Simulation summary

We ran EAM (force field) on FeCoPtNi [Pmmm] (remark: without LO-TO splitting) and found that its maximum zone-center phonon frequency (no LO-TO splitting) is 278 cm-1.